Relaxed structures from a DFT study of Fe on B's site at the B core of the 90° Shockley partial in BAs (F-43m)

They can include metastable forms and reference structures, such as a clean host or a free molecule. Learned potentials proposed many of the starting structures, and made any amorphous part.

The defect in the dipole's cell (As288B287Fe, charge +1, net moment 2 μB), relaxed in r2SCAN:
576
Lattice="16.5858 -16.6472 0.0114 18.557 16.6472 -0.0169 0 0 13.5337" pbc="T T T"
As 17.315 -14.201 0.021
B 19.224 -13.484 0.019
As 13.288 -11.446 0.018
As 19.144 -11.416 0.014
B 15.239 -10.741 0.019
B 21.06 -10.692 0.009
As 9.289 -8.672 0.02
As 15.211 -8.661 0.016
As 21.039 -8.642 0.008
B 11.271 -7.978 0.006
B 17.167 -7.967 0.014
As 17.192 -5.892 0.015
As 22.991 -5.916 0.004
B 24.937 -5.262 0.02
B 13.294 -5.191 0.014
B 19.153 -5.201 0.01
B 7.29 -5.11 0.012
As 24.969 -3.211 0.03
As 13.396 -3.107 0.018
As 19.238 -3.127 0.011
B 3.194 -2.416 0.021
B 15.392 -2.42 0.014
B 21.207 -2.447 0.001
Fe 9.293 -2.122 0.039
As 15.587 -0.345 0.024
B 0.968 0.359 0.029
B 17.569 0.352 0.005
As 17.797 2.424 0.009
As 29.994 2.376 0.017
As 12.055 2.517 0.017
B 25.824 3.019 0.036
B 19.787 3.122 0.006
B 31.934 3.125 0.01
B 13.994 3.16 0.007
As 25.85 5.139 0.017
As 14.071 5.214 0.007
As 19.892 5.198 0.007
B 27.842 5.85 0.007
B 16.016 5.895 0.005
B 21.877 5.884 0.009
As 10.25 7.971 -0.007
As 16.05 7.957 0.006
As 21.912 7.975 0.007
B 12.189 8.63 0.014
B 17.992 8.658 0.003
B 23.887 8.675 0.012
As 12.183 10.67 0.032
As 17.973 10.729 0.001
As 23.873 10.785 0.004
B 14.103 11.368 -0.005
B 19.91 11.436 0
As 19.823 13.512 -0.001
B 15.936 14.177 -0.008
B 26.909 -2.585 0.109
As 2.965 -0.326 0.059
B 6.616 0.508 0.053
B 11.599 0.508 0.268
As 27.213 -0.589 0.412
B 9.936 0.464 0.94
As 29.488 -0.559 1.544
As 9.298 2.52 1.517
B 7.355 5.971 1.644
As 14.402 -14.216 1.711
B 16.327 -13.499 1.713
As 16.235 -11.429 1.709
As 22.025 -11.375 1.697
B 12.26 -10.789 1.71
B 18.169 -10.727 1.707
As 12.248 -8.683 1.708
As 18.14 -8.658 1.705
As 23.931 -8.647 1.679
B 8.299 -7.95 1.71
B 14.223 -7.978 1.712
B 20.08 -7.958 1.702
B 25.875 -8.008 1.695
As 25.876 -5.979 1.705
As 14.252 -5.886 1.715
As 20.102 -5.895 1.702
As 8.314 -5.816 1.703
B 10.342 -5.196 1.698
B 16.231 -5.198 1.71
B 22.051 -5.218 1.697
As 22.12 -3.151 1.699
As 4.214 -3.087 1.722
As 10.509 -3.133 1.728
As 16.322 -3.118 1.716
B 29.701 -2.585 1.696
B 24.07 -2.492 1.714
B 12.493 -2.395 1.734
B 18.304 -2.426 1.704
B 6.156 -2.326 1.741
As 18.491 -0.352 1.693
As 24.241 -0.407 1.683
B 20.491 0.344 1.668
B 33.222 0.346 1.683
B 14.701 0.357 1.726
As 14.9 2.432 1.702
As 20.747 2.414 1.69
As 3.618 2.469 1.706
B 28.869 2.983 1.705
B 16.864 3.123 1.701
B 22.783 3.08 1.692
B 5.489 3.226 1.695
B 11.162 3.265 1.674
As 28.829 5.121 1.697
As 16.964 5.195 1.697
As 22.861 5.173 1.697
As 11.193 5.284 1.687
B 24.862 5.842 1.717
B 13.133 5.917 1.696
B 18.927 5.892 1.697
As 13.154 7.958 1.704
As 18.966 7.968 1.695
As 24.884 7.966 1.703
B 15.086 8.647 1.697
B 20.926 8.668 1.696
As 15.07 10.704 1.697
As 20.91 10.752 1.693
B 16.99 11.415 1.692
B 22.865 11.473 1.697
As 16.912 13.483 1.686
B 18.819 14.201 1.69
As 18.605 16.292 1.696
B 27.806 -5.325 1.754
As 27.8 -3.296 1.798
As 12.739 -0.308 1.766
B 3.936 0.394 1.764
As 26.738 2.316 1.776
As 5.998 -0.232 1.861
B 26.195 0.285 1.939
As 9.845 -0.264 3.023
B 8.336 3.274 3.245
B 9.428 -2.322 3.298
As 32.271 -0.386 3.342
B 23.307 0.307 3.345
B 30.23 0.309 3.316
As 8.326 5.298 3.309
As 17.322 -14.202 3.404
B 19.228 -13.484 3.407
As 13.282 -11.454 3.401
As 19.145 -11.419 3.399
B 15.237 -10.747 3.4
B 21.063 -10.708 3.395
As 9.286 -8.68 3.403
As 15.211 -8.667 3.401
As 21.037 -8.657 3.392
B 11.268 -7.983 3.407
B 17.167 -7.97 3.398
B 22.97 -7.98 3.377
As 11.296 -5.884 3.408
As 17.194 -5.895 3.399
As 22.977 -5.942 3.387
B 24.918 -5.319 3.391
B 13.284 -5.18 3.416
B 19.153 -5.201 3.394
B 7.315 -5.102 3.398
As 24.933 -3.3 3.397
As 30.638 -3.213 3.407
As 13.385 -3.086 3.446
As 19.237 -3.13 3.393
As 7.3 -2.967 3.38
B 3.178 -2.424 3.405
B 15.387 -2.414 3.424
B 21.197 -2.444 3.388
As 21.356 -0.368 3.372
As 2.954 -0.334 3.413
As 15.566 -0.339 3.442
B 0.981 0.36 3.389
B 11.79 0.381 3.429
B 17.573 0.353 3.41
As 17.801 2.425 3.392
As 23.716 2.367 3.414
As 29.962 2.383 3.377
As 12.022 2.466 3.368
As 6.452 2.57 3.39
B 13.972 3.133 3.388
B 19.793 3.118 3.386
B 31.922 3.114 3.379
As 25.844 5.132 3.435
As 14.061 5.199 3.387
As 19.895 5.197 3.386
B 27.839 5.84 3.397
B 16.01 5.885 3.387
B 21.881 5.883 3.387
B 10.247 5.957 3.372
As 16.046 7.95 3.387
As 10.252 7.984 3.385
As 21.916 7.976 3.385
B 12.194 8.63 3.4
B 17.988 8.653 3.386
B 23.893 8.681 3.39
As 12.189 10.663 3.42
As 17.97 10.724 3.383
As 23.89 10.794 3.383
B 14.101 11.378 3.395
B 19.906 11.43 3.384
As 19.816 13.504 3.382
B 15.933 14.178 3.376
B 26.829 -2.596 3.506
B 25.813 3.011 3.477
B 6.908 0.574 3.682
As 26.516 -0.593 3.811
B 8.558 0.551 4.385
As 24.229 -0.564 4.929
As 9.182 2.514 4.918
B 33.212 0.344 5.045
B 7.366 5.953 5.028
As 14.387 -14.22 5.089
B 16.318 -13.507 5.094
As 16.23 -11.435 5.093
As 22.031 -11.382 5.089
B 12.285 -10.761 5.096
B 18.165 -10.733 5.09
As 12.264 -8.673 5.094
As 18.136 -8.664 5.089
As 23.937 -8.654 5.063
B 8.292 -7.965 5.094
B 14.231 -7.971 5.094
B 20.075 -7.966 5.083
B 25.875 -7.993 5.085
As 25.876 -5.961 5.095
As 14.26 -5.887 5.098
As 20.094 -5.909 5.085
As 8.295 -5.842 5.09
B 27.81 -5.31 5.123
B 16.238 -5.197 5.093
B 22.038 -5.241 5.078
B 10.286 -5.141 5.079
As 22.091 -3.192 5.079
As 4.22 -3.117 5.081
As 16.337 -3.121 5.101
As 10.31 -3.023 5.065
B 24.029 -2.578 5.074
B 29.659 -2.509 5.086
B 6.159 -2.363 5.077
B 12.36 -2.358 5.127
B 18.315 -2.425 5.09
As 18.502 -0.35 5.093
As 29.476 -0.414 5.055
B 20.48 0.35 5.073
B 3.834 0.378 5.114
B 14.583 0.367 5.143
As 14.884 2.435 5.089
As 20.733 2.42 5.083
As 3.626 2.466 5.084
B 16.859 3.12 5.082
B 22.751 3.101 5.084
B 28.95 3.086 5.097
B 5.509 3.222 5.087
B 11.123 3.166 5.054
As 11.173 5.227 5.06
As 16.962 5.194 5.08
As 22.849 5.184 5.084
As 28.878 5.174 5.086
B 13.118 5.893 5.079
B 18.927 5.887 5.078
B 24.846 5.861 5.102
As 13.146 7.943 5.087
As 18.964 7.963 5.077
As 24.874 7.97 5.087
B 15.084 8.633 5.078
B 20.923 8.658 5.078
As 15.073 10.688 5.077
As 20.905 10.741 5.074
B 16.99 11.414 5.075
B 22.857 11.448 5.074
As 16.916 13.487 5.07
B 18.827 14.201 5.073
As 18.619 16.291 5.058
As 27.798 -3.278 5.159
As 5.787 -0.281 5.161
As 12.5 -0.269 5.237
As 26.984 2.349 5.166
B 27.527 0.306 5.327
As 8.667 -0.272 6.402
B 9.132 -2.332 6.676
As 21.437 -0.377 6.729
As 32.348 -0.379 6.746
B 23.488 0.308 6.701
B 30.408 0.304 6.715
As 23.755 2.376 6.746
B 8.339 3.253 6.652
As 8.319 5.281 6.712
B 10.247 5.94 6.749
As 17.319 -14.204 6.786
B 19.229 -13.491 6.784
As 13.288 -11.45 6.787
As 19.148 -11.42 6.78
B 15.239 -10.743 6.786
B 21.064 -10.695 6.773
As 9.284 -8.676 6.788
As 15.212 -8.664 6.785
As 21.041 -8.645 6.773
B 11.262 -7.971 6.777
B 17.168 -7.968 6.782
B 22.979 -7.965 6.758
As 11.283 -5.864 6.764
As 17.195 -5.893 6.783
As 22.993 -5.917 6.77
B 24.938 -5.263 6.786
B 7.259 -5.167 6.781
B 13.277 -5.181 6.782
B 19.156 -5.2 6.778
As 24.969 -3.211 6.797
As 30.638 -3.229 6.761
As 7.188 -3.077 6.772
As 13.359 -3.095 6.785
As 19.244 -3.127 6.779
B 3.21 -2.424 6.787
B 15.374 -2.417 6.781
B 21.211 -2.447 6.769
As 2.974 -0.335 6.822
As 15.578 -0.342 6.791
B 0.974 0.356 6.793
B 6.731 0.4 6.831
B 17.564 0.352 6.772
As 17.794 2.424 6.776
As 29.993 2.375 6.784
As 6.481 2.494 6.764
As 12.061 2.545 6.787
B 25.823 3.017 6.803
B 19.784 3.12 6.773
B 31.934 3.123 6.778
B 13.998 3.171 6.774
As 25.848 5.137 6.784
As 14.075 5.222 6.774
As 19.889 5.195 6.773
B 27.84 5.848 6.774
B 16.018 5.899 6.772
B 21.872 5.878 6.776
As 10.252 7.971 6.758
As 16.052 7.96 6.772
As 21.906 7.964 6.773
B 12.19 8.631 6.78
B 17.993 8.658 6.769
B 23.876 8.659 6.779
As 12.183 10.671 6.798
As 17.975 10.729 6.767
As 23.859 10.756 6.771
B 14.103 11.369 6.762
B 19.912 11.434 6.767
As 19.832 13.509 6.765
B 15.934 14.177 6.758
B 26.909 -2.585 6.876
B 11.604 0.561 7.06
As 27.213 -0.589 7.179
B 9.949 0.561 7.749
As 29.487 -0.559 8.311
As 9.322 2.538 8.284
As 23.933 -8.65 8.443
B 10.289 -5.13 8.429
As 10.317 -3.015 8.37
As 24.241 -0.407 8.45
B 20.491 0.344 8.434
B 33.221 0.345 8.447
B 5.498 3.21 8.439
B 11.173 3.3 8.448
B 7.358 5.967 8.403
As 16.911 13.483 8.45
As 14.402 -14.217 8.476
B 16.326 -13.501 8.476
As 16.235 -11.43 8.474
As 22.031 -11.386 8.451
B 12.258 -10.788 8.476
B 18.169 -10.728 8.47
As 12.245 -8.68 8.47
As 18.141 -8.659 8.47
B 8.293 -7.958 8.481
B 14.221 -7.976 8.475
B 20.081 -7.957 8.465
B 25.876 -8.008 8.461
As 25.877 -5.979 8.472
As 14.248 -5.884 8.474
As 20.104 -5.896 8.467
As 8.294 -5.832 8.47
B 27.806 -5.325 8.521
B 16.229 -5.197 8.473
B 22.053 -5.219 8.464
As 22.122 -3.152 8.466
As 4.236 -3.098 8.483
As 16.321 -3.117 8.472
B 29.7 -2.585 8.463
B 24.072 -2.492 8.482
B 6.196 -2.356 8.5
B 12.404 -2.359 8.46
B 18.304 -2.425 8.466
As 18.491 -0.352 8.457
As 12.731 -0.288 8.534
B 3.941 0.383 8.522
B 14.698 0.362 8.494
As 26.738 2.316 8.544
As 14.899 2.437 8.469
As 20.746 2.413 8.457
As 3.625 2.462 8.465
B 28.868 2.983 8.472
B 16.863 3.125 8.468
B 22.782 3.079 8.46
As 28.828 5.122 8.465
As 16.964 5.196 8.464
As 22.859 5.171 8.464
As 11.202 5.303 8.457
B 24.86 5.838 8.485
B 13.14 5.93 8.464
B 18.927 5.892 8.464
As 13.159 7.966 8.471
As 18.965 7.967 8.463
As 24.879 7.96 8.472
B 15.089 8.652 8.464
B 20.924 8.665 8.463
As 15.072 10.707 8.463
As 20.909 10.748 8.461
B 16.991 11.416 8.458
B 22.863 11.462 8.463
B 18.818 14.2 8.451
As 18.602 16.29 8.457
As 27.8 -3.297 8.566
As 6.004 -0.258 8.612
B 26.195 0.284 8.706
As 9.841 -0.236 9.798
B 8.329 3.28 9.995
B 21.062 -10.707 10.149
B 22.971 -7.982 10.142
As 11.283 -5.852 10.135
B 9.408 -2.291 10.083
As 21.356 -0.368 10.138
As 32.271 -0.386 10.108
B 23.308 0.307 10.112
B 30.231 0.309 10.083
B 0.973 0.361 10.149
As 29.962 2.383 10.144
As 12.023 2.476 10.137
As 6.438 2.583 10.143
B 31.922 3.114 10.144
As 8.325 5.304 10.077
B 10.248 5.963 10.141
B 19.905 11.429 10.15
As 19.811 13.503 10.14
B 15.933 14.178 10.141
As 17.319 -14.201 10.165
B 19.224 -13.481 10.163
As 13.282 -11.453 10.165
As 19.144 -11.418 10.16
B 15.237 -10.747 10.164
As 9.284 -8.676 10.17
As 15.21 -8.666 10.164
As 21.037 -8.656 10.153
B 11.261 -7.965 10.157
B 17.167 -7.97 10.161
As 17.193 -5.895 10.161
As 22.978 -5.942 10.153
B 24.919 -5.32 10.158
B 13.277 -5.171 10.167
B 19.153 -5.201 10.158
B 7.312 -5.095 10.171
As 24.934 -3.3 10.165
As 30.638 -3.213 10.174
As 13.365 -3.08 10.16
As 19.237 -3.13 10.157
As 7.29 -2.958 10.175
B 3.17 -2.425 10.156
B 15.379 -2.411 10.166
B 21.197 -2.444 10.153
As 2.942 -0.334 10.165
As 15.569 -0.338 10.203
B 11.789 0.392 10.21
B 17.575 0.353 10.174
As 17.801 2.425 10.159
As 23.716 2.367 10.181
B 25.813 3.011 10.245
B 13.974 3.137 10.159
B 19.793 3.118 10.153
As 25.844 5.133 10.203
As 14.062 5.203 10.155
As 19.895 5.197 10.153
B 27.84 5.842 10.166
B 16.011 5.887 10.155
B 21.881 5.883 10.155
As 10.252 7.988 10.154
As 16.046 7.951 10.154
As 21.916 7.976 10.153
B 12.194 8.632 10.167
B 17.988 8.653 10.154
B 23.893 8.682 10.159
As 12.189 10.665 10.188
As 17.97 10.724 10.151
As 23.888 10.795 10.153
B 14.101 11.379 10.162
B 26.829 -2.596 10.274
B 6.858 0.586 10.411
As 26.516 -0.593 10.578
B 8.501 0.594 11.084
As 24.229 -0.564 11.696
As 9.173 2.553 11.688
As 22.02 -11.366 11.847
As 12.263 -8.664 11.849
As 23.936 -8.651 11.831
B 20.075 -7.968 11.848
B 22.037 -5.241 11.844
B 10.312 -5.147 11.839
As 22.089 -3.192 11.845
As 4.184 -3.109 11.838
As 10.435 -3.048 11.768
B 24.028 -2.578 11.841
B 6.094 -2.334 11.838
As 29.477 -0.414 11.822
B 20.481 0.35 11.839
B 33.212 0.345 11.812
As 3.607 2.478 11.844
B 16.861 3.12 11.849
B 5.486 3.247 11.837
B 11.123 3.167 11.825
As 11.172 5.23 11.83
As 16.963 5.194 11.848
B 13.119 5.892 11.848
B 18.928 5.888 11.846
B 7.362 5.955 11.794
As 18.965 7.964 11.845
B 15.083 8.633 11.846
B 20.924 8.661 11.846
As 15.072 10.688 11.844
As 20.904 10.742 11.842
B 16.99 11.414 11.841
B 22.855 11.458 11.841
As 16.916 13.487 11.836
B 18.826 14.202 11.835
As 18.618 16.293 11.823
As 14.387 -14.219 11.855
B 16.318 -13.506 11.859
As 16.229 -11.433 11.858
B 12.284 -10.756 11.857
B 18.165 -10.732 11.855
As 18.135 -8.663 11.854
B 8.297 -7.951 11.864
B 14.231 -7.968 11.854
B 25.874 -7.992 11.854
As 25.876 -5.96 11.864
As 14.259 -5.884 11.853
As 20.093 -5.909 11.85
As 8.307 -5.818 11.857
B 27.81 -5.31 11.891
B 16.236 -5.197 11.854
As 27.799 -3.278 11.927
As 16.33 -3.121 11.854
B 29.66 -2.509 11.854
B 12.428 -2.367 11.875
B 18.311 -2.425 11.85
As 18.503 -0.35 11.858
As 5.733 -0.249 11.905
B 3.794 0.393 11.87
B 14.595 0.366 11.908
As 26.985 2.349 11.933
As 14.888 2.433 11.856
As 20.735 2.421 11.85
B 22.752 3.103 11.851
B 28.951 3.087 11.864
As 22.851 5.188 11.852
As 28.879 5.175 11.852
B 24.849 5.866 11.87
As 13.146 7.943 11.855
As 24.878 7.978 11.855
As 12.525 -0.279 11.993
B 27.528 0.306 12.094
As 8.478 -0.064 13.094
B 8.318 3.259 13.425
B 22.978 -7.963 13.526
As 11.305 -5.879 13.53
As 30.64 -3.229 13.529
As 7.104 -2.981 13.528
As 21.436 -0.377 13.496
As 32.35 -0.378 13.514
B 23.487 0.308 13.468
B 30.409 0.304 13.483
As 23.755 2.376 13.513
As 6.429 2.561 13.528
As 8.312 5.29 13.485
B 10.244 5.937 13.518
